Computed values

[vdW-DF2] orthorhombic NaAlF₄ (Cmcm), (110) face, 3.5 Å thick layer (remark: doubtful: it includes the strain energy of another functional's geometry): surface energy γ = 0.54 J/m^2
[HSE06] hexagonal CdSnS₂ (P6₃mc), (112̄0) face, 10.2 Å thick layer: surface energy γ = 0.12 J/m^2
[HSE12s] Sr2AuBi (Fm-3m), (110) surface, 5.6 Å film (remark: doubtful: it includes the strain energy of another functional's geometry): surface energy γ = 0.50 J/m^2
[PBEsol] trigonal La₄Au₂Ag₃ (P3̄m1), (101̄0) face, 8.8 Å thick layer: surface energy γ = 1.01 J/m^2
[PBEsol] orthorhombic Zr₃GeO (Cmcm), (110) face, 10.1 Å thick layer: surface energy γ = 2.02 J/m^2
[SCAN+rVV10] monoclinic V₇Mo₂ (C2/m), (001) face, 8.5 Å thick layer (remark: doubtful: it includes the strain energy of another functional's geometry): surface energy γ = 3.19 J/m^2
[BEEF-vdW] orthorhombic Ra₂AuO₃ (Immm), (100) face, 7.7 Å thick layer (remark: doubtful: it includes the strain energy of another functional's geometry): surface energy γ = 0.77 J/m^2
[HISS] AuBi2Sb (R-3m), (10-10) surface, 7.4 Å film (remark: doubtful: it includes the strain energy of another functional's geometry): surface energy γ = 0.30 J/m^2
[HSE06] orthorhombic Sc₂MnRh₃ (Cmmm), (010) face, 6.6 Å thick layer (remark: doubtful: it includes the strain energy of another functional's geometry): surface energy γ = 2.02 J/m^2
[r²SCAN] monoclinic KAuCl₄ (P2₁/c), (001) face, 12.0 Å thick layer: surface energy γ = 0.13 J/m^2
[BEEF-vdW] tetragonal Sc₅IrPt₄ (P4/mmm), (101) face, 12.8 Å thick layer (remark: doubtful: it includes the strain energy of another functional's geometry): surface energy γ = 1.79 J/m^2
[PBEsol] CoCuAl (P21/m), (100) surface, 7.7 Å film: surface energy γ = 1.93 J/m^2
[LDA] MgCdZnSe3 (P63mc), (10-10) surface, 7.2 Å film (remark: doubtful: it includes the strain energy of another functional's geometry): surface energy γ = 0.46 J/m^2
[TM] monoclinic LaPd₂Sn₂ (C2/m), (010) face, 10.2 Å thick layer (remark: doubtful: it includes the strain energy of another functional's geometry): surface energy γ = 1.43 J/m^2
[HSE06] hexagonal VSn₂ (P6₄22), (0001) face, 9.7 Å thick layer (remark: doubtful: it includes the strain energy of another functional's geometry): surface energy γ = 0.40 J/m^2
[EAM (force field)] tetragonal TiNi₂Cu (P4/mmm), (110) face, 4.3 Å thick layer: surface energy γ = 1.61 J/m^2